Simulation summary

Task: estimate the DFT (r2SCAN) result for double perovskite IrZnLa₂O₆(010) (t_film = 8.6 Å).
Answer: electron affinity 4.40 eV